Simulation summary

Calculations on the reaction CH3CH2OH* → CH3CH2O* + H* on Ru(0001) precovered with 9.8 CO per nm² (1.02 nm² cell) with harmonic transition-state theory on rev-vdW-DF2 (remark: this method missed its lab check on clean surfaces' barriers; the barrier may be too high, as the path starts above the reactants' lowest state; any barrier to entering the layer is left out) yield a log10(reaction probability per collision from the gas) at 300 °C, site blocking by the layer ignored of -3.3.